DFT results

crystal  system  theory  result
the second transition state in the aqueous cleavage of the Si-O bond of Si(CH3)2(OH)-OSi(OH)3 (a cluster model of a low-k organosilicate) by H3PO4 with H3O⁺  3 further explicit waters, etchant at 1 mol/L, its parts already together, associative path; at this point: Si-O breaks and 2 H transfers  B3LYP-D4/C-PCM  distance between the central Si and the leaving O 1.912 Å; imag. freq. (abs. value) 537 cm-1
second intermediate (Int2) for HF2⁻ attack on Si(OSiH3)F2-OSiH3 (a cluster representing SiO2) leading to Si–O bond rupture in water  6 further explicit waters, etchant at 1 mol/L, associative path; at this point: adduct  B3LYP-D4/C-PCM  distance between the central Si and the leaving O 1.769 Å
the second transition state in the aqueous cleavage of the Si-O bond of Si(OSiH3)2(O⁻)-OSiH3 (a cluster model of SiO2 in an alkali) by acid hydrolysis with H3O⁺  3 further explicit waters, etchant at 1 mol/L, associative path; at this point: H transfer  B3LYP-D4/C-PCM  distance between the central Si and the leaving O 1.760 Å; imag. freq. (abs. value) 443 cm-1
second TS in the H3O⁺-mediated acidic hydrolysis of the Si-O linkage of Si(OSiH3)(OH)2-OH, a SiO2 cluster, in water  3 further explicit waters, etchant at 1 mol/L, associative path; at this point: Si-O breaks and H transfer  B3LYP-D4/C-PCM  distance between the central Si and the leaving O 2.081 Å; imag. freq. (abs. value) 344 cm-1